Computed values

When the etch step (*Ge)2(*GeCl)SiCl + Cl(g) → (*Ge)(*GeCl)SiCl2 + *Ge• (Cl• breaking the Si-Ge back bond, from the Si side) on Si$_{0.5}$Ge$_{0.5}$(100)-(2×1) with its dimer atoms each bearing one Cl (one Si at the site coordinated before the step to Cl at 2.04 Å and Ge at 2.38, 2.39 and 2.46 Å, 1.22 nm² simulation cell) is calculated with RPBE//r2SCAN+rVV10 (remark: r2SCAN+rVV10 missed its lab check on barriers; one random arrangement of the alloy; semilocal DFT tends to lower or remove radicals' barriers; the saddle may be that of another motion; without the halogen atom's spin-orbit coupling), the transition-state energy relative to the separated reactants is -0.14 eV.